First-principles data

Compound & Space group & Method & Lightness in the CIE L*a*b* color space & CIELAB a* & CIELAB b* & Chroma C* \\
\hline
In5Ca & Cmmm & r2SCAN & 92 & 0.00 & 0.00 & 0.00 \\